Task: estimate the mBEEF result for tetragonal TiTa<sub>4</sub>Fe<sub>5</sub> [P4/mmm, tetragonal] (biaxial ε<sub>∥</sub> = -1.2%, (001) plane) (remark: doubtful).
Answer: density of electronic states g(E) within roughly 0.2 eV on either side of the Fermi level 0.619 states/eV per atom, spin polarization P close to the Fermi level 57.81 % and highest spin moment of any atom 1.445 μB

Q: What does DFT (LDA) give for trigonal CrSn<sub>4</sub>C<sub>5</sub> [P3m1, trigonal]?
A: The density of electronic states g(E) within roughly 0.2 eV on either side of the Fermi level is 0.162 states/eV per atom, the spin polarization P close to the Fermi level is 98.87 % and the highest spin moment of any atom is 1.757 μB.

Q: What does DFT-PBEsol give for orthorhombic Au<sub>5</sub>Co [Cmmm, orthorhombic] (at the lattice parameters of Ir<sub>5</sub>Co)?
A: The density of electronic states g(E) within roughly 0.2 eV on either side of the Fermi level is 0.832 states/eV per atom, the spin polarization P close to the Fermi level is -64.18 % and the highest spin moment of any atom is 1.248 μB.

Q: What does DFT (LDA) give for tetragonal Pb<sub>2</sub>Cd<sub>3</sub>SeTe<sub>4</sub> [I4mm, tetragonal]?
A: The density of electronic states g(E) within roughly 0.2 eV on either side of the Fermi level is 0.270 states/eV per atom.

Task: estimate the HSE12s result for orthorhombic NbPd<sub>2</sub> [Immm, orthorhombic] (under an applied pressure of 6 GPa).
Answer: density of electronic states g(E) within roughly 0.2 eV on either side of the Fermi level 0.474 states/eV per atom and mean Fermi speed 6.858 10⁵ m/s

Task: estimate the DFT-PBEsol result for Mg4LaGa3 [P4/mmm].
Answer: density of electronic states g(E) within roughly 0.2 eV on either side of the Fermi level 0.372 states/eV per atom, G<sub>VRH</sub> 35.80 GPa, isotropic Young's modulus in the Voigt–Reuss–Hill (VRH) scheme 87.81 GPa, elastic stiffness coefficient c<sub>11</sub> 92.90 GPa, elastic stiffness coefficient c<sub>12</sub> 36.79 GPa and elastic stiffness coefficient c<sub>13</sub> 30.60 GPa

Q: What does mBEEF give for orthorhombic NbIrCo<sub>2</sub> [Amm2, orthorhombic] (-1% [010] uniaxial strain)?
A: The density of electronic states g(E) within roughly 0.2 eV on either side of the Fermi level is 0.718 states/eV per atom.

Q: What does HSE03 give for SrYMg4Pt2 [Amm2]?
A: The density of electronic states g(E) within roughly 0.2 eV on either side of the Fermi level is 0.486 states/eV per atom.

Q: What does OFR2 give for tetragonal KHg<sub>4</sub>Bi<sub>3</sub> [P4/mmm, tetragonal] (biaxial ε<sub>∥</sub> = -1.5%, (001) plane) (remark: doubtful)?
A: The density of electronic states g(E) within roughly 0.2 eV on either side of the Fermi level is 0.411 states/eV per atom.

Task: estimate the DFT-PBEsol result for La2Ir3NiP4 [P-4m2].
Answer: density of electronic states g(E) within roughly 0.2 eV on either side of the Fermi level 0.567 states/eV per atom

Q: What does hybrid DFT (HSE06) give for monoclinic MnNi<sub>6</sub> [C2/m, monoclinic]?
A: The density of electronic states g(E) within roughly 0.2 eV on either side of the Fermi level is 0.347 states/eV per atom, the spin polarization P close to the Fermi level is -43.35 % and the highest spin moment of any atom is 3.823 μB.

Task: estimate the r2SCAN+SOC result for tetragonal WNi<sub>5</sub>Al<sub>4</sub> [P4/mmm, tetragonal] (biaxial ε<sub>∥</sub> = +1.5%, (001) plane).
Answer: density of electronic states g(E) within roughly 0.2 eV on either side of the Fermi level 0.591 states/eV per atom